{"formula": "Au₄NF", "sg": "P4̄3m", "xc": "DFT-PBEsol", "remark": "doubtful", "cell volume per atom [Å3/atom]": 18.5}
{"formula": "BiScPI", "sg": "P3m1", "xc": "PBE+D3(BJ)", "cell volume per atom [Å3/atom]": 26.9}
{"formula": "TiAl", "sg": "Pmm2", "xc": "DFT-PBE", "cell volume per atom [Å3/atom]": 16.5}
{"formula": "ZrReS₂Te₂", "sg": "P6̄m2", "case": "under an applied pressure of 1 GPa", "xc": "r2SCAN+D3(BJ)", "cell volume per atom [Å3/atom]": 22.3}
{"formula": "Mo₃InTe₃", "sg": "P6₃/m", "xc": "PET-OMAD-S (machine-learned potential)", "cell volume per atom [Å3/atom]": 24.7}
{"formula": "ZrSSe", "sg": "P3m1", "case": "ε_[112̄0] = -1.2%, uniaxial", "xc": "optB88-vdW", "cell volume per atom [Å3/atom]": 24.1}
{"formula": "AlBNP", "sg": "P6̄m2", "xc": "PBE+D3", "cell volume per atom [Å3/atom]": 14.7}
{"formula": "WMoO₅", "sg": "Amm2", "xc": "DFT-PBEsol", "cell volume per atom [Å3/atom]": 13.1}